Task: estimate the LAK on r2SCAN geometries result for heavily As-doped diamond (Fd-3m, doping concentration 1.4 × 10²¹ cm⁻³, 0.781% of C lattice sites) (neutral dopants arranged periodically, fixed undoped r2SCAN cell, without spin-orbit interaction) (remark: not checked against measurements).
Answer: Fermi level position above the CBM 0.268 eV

Task: estimate the HSE06 on r2SCAN geometries result for InGaZnO4 (R3m) containing 1.4×10²¹ cm⁻³ of Ta_Zn defects (11.1% of Zn sites) (periodically doped crystal, Ga and Zn segregated by layer, neutral dopants in a Cs configuration, cell held at the pristine r2SCAN size and shape, no spin-orbit interaction) (remark: not checked against measurements; another form is close in energy, and other methods may prefer it).
Answer: EF − EC (undoped host with the same number of electrons in jellium) 2.001 eV

Q: What does LAK on r2SCAN geometries give for Zn2SnO4 (P4122) doped to 3.1×10²¹ cm⁻³ with In on the Zn sublattice (12.5% of sites) (periodic supercell, dopant charge state q = 0, site next to 4 O, undoped r2SCAN cell parameters, site point group 2, SOC not included) (remark: not checked against measurements; another form is close in energy, and other methods may prefer it)?
A: The electron Fermi energy (EF − Ec) from the unperturbed host band structure at the same carrier concentration is 1.902 eV and the Fermi-level DOS of the undoped crystal in the rigid-band approximation (RBA) at the same electron density n is 3.5e+21 per eV per cm³.

Task: estimate the DFT (r2SCAN) result for wurtzite CdSe (P63mc) with I on 6.25% of the Se sites (1.1×10²¹ cm⁻³) (periodic array of neutral dopants, at the undoped r2SCAN+rVV10 lattice, no spin-orbit coupling) (remark: not checked against measurements).
Answer: EF − EC (undoped host with the same number of electrons in jellium) 1.508 eV

Task: estimate the DFT (r2SCAN) result for InAlP2 (P-4m2) with 6.25% of the P sites occupied by S (1.4×10²¹ cm⁻³) (chemically ordered alloy, periodic neutral impurities, r2SCAN lattice of the undoped host, spin-orbit coupling neglected) (remark: not checked against measurements).
Answer: electron Fermi energy (EF − Ec) from the unperturbed host band structure at the same carrier concentration 0.377 eV and Fermi-level DOS of the undoped crystal in the rigid-band approximation (RBA) at the same electron density n 7.2e+21 per eV per cm³

Task: estimate the TASK on r2SCAN geometries result for In2O3 (Ia-3) with F on 1.04% of the O sites (4.8×10²⁰ cm⁻³) (periodic array of neutral dopants, at the undoped r2SCAN lattice, no spin-orbit coupling) (remark: not checked against measurements).
Answer: Fermi level position above the CBM 0.757 eV

Q: What does LAK on r2SCAN geometries give for wurtzite CdS (P63mc) with Br on 1.39% of the S sites (2.8×10²⁰ cm⁻³) (periodic array of neutral dopants, at the undoped r2SCAN+rVV10 lattice, no spin-orbit coupling) (remark: not checked against measurements)?
A: The EF − EC (undoped host with the same number of electrons in jellium) is 0.625 eV.